Computed values

monoclinic ZrO2, La_Zr–Si_Zr pair, charge 0, spin 1/2, about C1 symmetry, nucleus: Zr with 7 O at 2.03 to 2.24 Å, 2.22 Å from the atom with the most spin | DFT-HSE06 (remark: a lower, rearranged state exists; the isotropic part lacks core polarization) | axial hyperfine parameter b of ⁹¹Zr (defined by A∥ = a + 2b): 0.50 MHz